First-principles data

[DFT (r2SCAN)] Co3Fe4 in I4/mmm: density of states within about 0.2 eV of the Fermi level = 0.395 states/eV per atom, spin polarisation near the Fermi level = -32.46 %, largest spin moment on one atom = 3.083 μB